HfTiO4 [P-421m], (100) surface, 7.0 Å film
functional: DFT (PBE)
remark: doubtful: it includes the strain energy of another functional's geometry
γ_surf: 0.95 J/m²